We ran transition-state theory on r2SCAN+rVV10 on MoOCl4 adsorbed on α-cristobalite SiO2(101) with 4.9 single silanols per nm² (1.63 nm² cell) (remark: not checked against measurements) and found that its Arrhenius activation energy of molecular desorption at 250 °C is 0.82 eV, its log10 of the prefactor of molecular desorption in s⁻¹ at 250 °C is 17.4, its base-10 logarithm of the rate constant for desorption of the intact molecule in s⁻¹ at 150 °C is 7.5, its base-10 logarithm of the rate constant for desorption of the intact molecule in s⁻¹ at 250 °C is 9.4, its base-10 logarithm of the rate constant for desorption of the intact molecule in s⁻¹ at 350 °C is 10.7 and its base-10 logarithm of the rate constant for desorption of the intact molecule in s⁻¹ at 450 °C is 11.6.
When the gas-phase EI fragmentation pathway CuCl(OH) + e⁻ → [CuCl]⁺ + OH + 2e⁻ is calculated with ωB97M-V//ωB97X-D3(BJ) (remark: not checked against measurements), the Eth (thermochemical, 0 K) is 12.50 eV.
When an isolated neutral Fe–Ag atom pair (state: lowest found, energy reference: free atoms) is calculated with scalar-relativistic MP2 (remark: not checked against measurements), the pair interaction energy at an interatomic distance of 0.7 Å is 568.4 eV, the pair interaction energy at an interatomic distance of 0.8 Å is 331.1 eV, the pair interaction energy at an interatomic distance of 0.9 Å is 201.9 eV, the pair interaction energy at an interatomic distance of 1 Å is 126.8 eV, the pair interaction energy at an interatomic distance of 1.1 Å is 80.78 eV and the pair interaction energy at an interatomic distance of 1.2 Å is 52.14 eV.
When the reaction Mo(acac)3* + H* → Mo(acac)2* + Hacac* on Mo(110) (Hacac: acetylacetone (enol), acac: acetylacetonate) is calculated with rev-vdW-DF2 (remark: the saddle is only one stage's, and another may be higher; a much lower path may exist; DFT didn't follow the whole path), the length of the breaking Mo-O bond in the transition state is 2.43 Å, the length of the forming O-H bond in the transition state is 1.30 Å, the magnitude of the imaginary vibrational wavenumber at the saddle point, slab kept rigid is 1286 cm⁻¹, the net Bader charge on the adsorbate in the activated complex is -2.39 e and the E_ZPE(TS) − E_ZPE(IS) is -0.03 eV.
When Ge–Si bond oxidation in GeH2(SiH3)-SiH3 (SiGe cluster model) by aqueous H2O2 (3 more waters included explicitly, 1 mol dm⁻³ etchant, oxidation proceeds stepwise) is calculated with ωB97M-V/SMD//B3LYP-D4 (remark: this method missed its lab check; the change with temperature is unreliable; ωB97M-V's barriers for Ge and SiGe are far above those from measured etch rates), the effective activation Gibbs energy at 80 °C (maximum rise above the lowest preceding minimum, reactants included) is 142.7 kJ/mol and the log10 of the Eyring rate constant per bond (s⁻¹) at 80 °C and 1 M etchant is -8.2.
We ran a collision-limit estimate on r2SCAN-D4//PBE0-D3(BJ) on the gas-phase reaction HfF(OH)3 → HfF(OH)2 + OH (remark: not checked against measurements) and found that its log10(k∞,max/s⁻¹) at 200 °C is -40.9, its log10(k∞,max/s⁻¹) at 300 °C is -30.8 and its log10(k∞,max/s⁻¹) at 400 °C is -23.8.
We ran r2SCAN-D4/SMD//B3LYP-D4 on the aqueous cleavage of the Sn-O bond of Sn(CH3)(OH)2-OSn(OH)2CH3 (a cluster model of a tin-oxo resist) by H2SO4 (3 further explicit waters, etchant at 1 mol/L, its parts already together, a path on which the metal first binds the new group) (remark: this method missed its lab check; the metal has fewer neighbors than in many solids, so may react far more easily than its film; the metal may hold too few waters; ωB97M-V's barriers on metals are below measured ones; forms with a further bridge, which can be much lower, were left out) and found that its effective activation Gibbs energy at 25 °C (maximum rise above the lowest preceding minimum, reactants included) is 28.8 kJ/mol and its log10 of the Eyring rate constant per bond (s⁻¹) at 25 °C and 1 M preassociated etchant is 7.7.
When SiCl3OC(CH3)(CHC(CH3)(O)) adsorbed on Si-terminated CoSi2(111) is calculated with detailed balance with unit sticking on r2SCAN+rVV10//rev-vdW-DF2 (remark: the same calculation in rev-vdW-DF2 missed its lab check on binding energies; a lower, chelated state may have been missed), the log₁₀ of the desorption rate coefficient in s⁻¹ at 200 °C is 3.3, the log₁₀ of the desorption rate coefficient in s⁻¹ at 300 °C is 6.1 and the log₁₀ of the desorption rate coefficient in s⁻¹ at 400 °C is 8.1.